PBE0 gives a neutral Ti vacancy (next to 6 Se) in Hf3Ti2S2Se8 in P3m1 (45-atom cell) a theoretical largest spacing between adjacent energy levels near the Fermi level of 1.419 eV and a theoretical highest occupied to lowest unoccupied eigenvalue gap of 1.419 eV. r²SCAN gives fluorite-type purple plague a lattice parameter a of 6.007 Å. In the lab, it shows a = 5.99 Å (C1 (fluorite or antifluorite type)). r2SCAN+rVV10 predicts that neutral H at an interstitial site in Pb$_2$Bi$_2$S$_3$Po$_2$ in #164 (36-atom supercell) (remark: doubtful: the cell's symmetry or starting geometry may have kept it from a lower structure) has a total magnetization of the cell of 1 μB and a largest on-site spin moment of 0.601 μB. r2SCAN+D4 predicts that the Sb$_4$SeTe$_5$(100) surface in #44 (4.3 Å thick layer) (remark: doubtful) has a density of states within about 0.2 eV of the Fermi energy of 0.342 states/eV per atom.